Simulation summary

[WC] ordered RbMg₀.₅Zn₀.₅H₃ (Fm3̄m) (remark: doubtful: it includes the strain energy of another functional's geometry): mixing energy relative to RbMgH₃ and RbZnH₃ in the Pm3̄m structure = 9.383 meV per atom